With DFT-HSE06, we obtain for MgBiCsF6 [F-43m] a net spin moment of 0.00 μ_B/atom.
With DFT-PBE, we obtain for orthorhombic CaGeO3 perovskite a net spin moment of 0.00 μ_B/atom.